First-principles data

Compound, System, Method, Remark, Harmonic frequency ω of the band's lowest-frequency mode [cm^-1], Harmonic wavenumber of the highest mode in the band [cm^-1]
(101)-oriented alpha-cristobalite SiO2 with 4.9 Q3 Si-OH surface sites per nm², "band of the Si-O stretch of OH bonded to Si (mixed with the bend of OH bonded to Si; motion of the slab's own bonds; the lower in wavenumber of 2 such; 2 modes per cell) at the reacting site after the step O-H* + MoOCl4 → O-MoOCl3* + HCl, lateral cell size 1.6 nm²", r²SCAN+rVV10, "such values missed their lab check in r2SCAN+rVV10; the product may have lower forms; less sure, as it couples to atoms that were held", 881, 900